| Compound | Case | Method | Remark | Result |
|---|---|---|---|---|
| substrate-free HfO2 film 6 cation layers thick, cut parallel to the (001) plane of the monoclinic P21/c crystal | with 2 NH3 taken up on each face per 26 Å² cell | HSE06 on r²SCAN+rVV10 geometries | not checked against measurements; sensitive to the arrangement of H; the k-mesh can miss a band edge | two-surface average ionization energy (IE) 4.98 eV |
| Pca2_1 ZrO2 (001) slab in vacuum (6 cation layers) | polar axis c, with 3 H2O taken up on each face and 1 × (H⁺ taken off on the positive face and H⁺ added on the negative face) per 27 Å² cell | one-shot HSE06 on r²SCAN+rVV10 orbitals and geometries | this method missed its lab check; some molecules are loosely bound and turn easily; sensitive to the arrangement of H; the k-mesh can miss a band edge | ionisation potential from the bulk valence band maximum at the positively polarised face 7.09 eV; IP (bulk VBM, P⁻ surface) 6.19 eV |
| substrate-free Hf0.5Zr0.5O2 film 2 cation layers thick, cut parallel to the (-111) plane of the monoclinic P21/c crystal | Hf and Zr in alternate planes, with 4 H2O taken up on each face per 44 Å² cell | one-shot HSE06 on r²SCAN+rVV10 orbitals and geometries | not checked against measurements; some molecules are loosely bound and turn easily; sensitive to the arrangement of H; the k-mesh can miss a band edge | two-surface average ionization energy (IE) 6.30 eV; depth of the conduction band minimum below the vacuum level, averaged over both faces 0.53 eV; calculated band gap (counting any surface states) 5.8 eV |
| unsupported 6-cation-layer slab model of the rutile (P42/mnm) TiO2 (101) surface | bare | r²SCAN+rVV10 | the same calculation in HSE06 missed its lab check; the k-mesh can miss a band edge | IP (bulk VBM, average of both sides) 6.89 eV |